Calculated properties

[HSE] cubic barium fluoride(110) slab, 10.9 Å slab: mean nearest-neighbour (NN) spacing = 2.617 Å, extent of the slab's atomic coordinates along the surface normal = 8.626 Å, minimum nearest-neighbour distance = 2.567 Å
[r²SCAN] HfNi2Te3(001) slab (C2/m, #12), 21.3 Å slab: mean nearest-neighbour (NN) spacing = 2.530 Å, extent of the slab's atomic coordinates along the surface normal = 19.67 Å, minimum nearest-neighbour distance = 2.436 Å
[r²SCAN] Mo2RuNi(100) slab (I4/mmm, #139), 5.7 Å slab: mean nearest-neighbour (NN) spacing = 2.606 Å, extent of the slab's atomic coordinates along the surface normal = 3.688 Å, minimum nearest-neighbour distance = 2.576 Å
[r²SCAN] Ag2CuInSe4(100) slab (I-42m, #121), 10.7 Å slab: mean nearest-neighbour (NN) spacing = 2.440 Å, extent of the slab's atomic coordinates along the surface normal = 9.895 Å, minimum nearest-neighbour distance = 2.366 Å
[r²SCAN] ZnAl(100) slab (P4/nmm, #129), 4.2 Å slab: mean nearest-neighbour (NN) spacing = 2.691 Å, extent of the slab's atomic coordinates along the surface normal = 2.765 Å, minimum nearest-neighbour distance = 2.626 Å
[HSE] AlBNP (P3m1), (11-20) surface, 4.7 Å film: mean nearest-neighbour (NN) spacing = 1.678 Å, extent of the slab's atomic coordinates along the surface normal = 3.597 Å, minimum nearest-neighbour distance = 1.404 Å
[r²SCAN] NbW3Mo(010) slab (Fmm2, #42), 6.7 Å slab: mean nearest-neighbour (NN) spacing = 2.707 Å, extent of the slab's atomic coordinates along the surface normal = 4.691 Å, minimum nearest-neighbour distance = 2.677 Å
[HSE06+D3] SbSeCl (P63mc, #186), two-dimensional crystal, 2-layer stack: mean nearest-neighbour (NN) spacing = 2.790 Å, vertical distance between the top and bottom atoms = 9.582 Å, mean spacing of neighbouring layers = 6.374 Å
[r²SCAN] YSc5S6 (C2/m), (010) surface, 11.0 Å film: mean nearest-neighbour (NN) spacing = 2.558 Å, extent of the slab's atomic coordinates along the surface normal = 9.542 Å, minimum nearest-neighbour distance = 2.464 Å
[r²SCAN] Co6PdNi(11-20) slab (P3m1, #156), 5.0 Å slab: mean nearest-neighbour (NN) spacing = 2.403 Å, extent of the slab's atomic coordinates along the surface normal = 4.336 Å, minimum nearest-neighbour distance = 2.365 Å
[GGA-PBEsol] ScMnGe (P-62m), (10-10) surface, 16.9 Å film: mean nearest-neighbour (NN) spacing = 2.555 Å, extent of the slab's atomic coordinates along the surface normal = 15.77 Å, minimum nearest-neighbour distance = 2.437 Å
[r²SCAN] SrAg2GaSn(010) slab (Imm2, #44), 9.0 Å slab: mean nearest-neighbour (NN) spacing = 2.777 Å, extent of the slab's atomic coordinates along the surface normal = 7.076 Å, minimum nearest-neighbour distance = 2.545 Å